Calculations on CH2CCH(a) → CHCCH(a) + H(a) on the Mo(110) facet with rev-vdW-DF2 yield a d(C–H) at the transition state for the bond being cleaved of 1.44 Å, a ν‡ (magnitude of the imaginary frequency, fixed slab) of 908 cm^-1, a net adsorbate charge at the transition state from Bader analysis of -1.65 e and a ZPE(TS) − ZPE(reactant state) of -0.17 eV.